First-principles data

trigonal As2 Ca1 Cu1 Fe1 (space group P3m1, #156) was studied in DFT (r2SCAN), where its spontaneous volume magnetostriction ωs relative to the non-magnetic state equals 6.80 % and its magnetic deformation ΣM equals 1.31 %.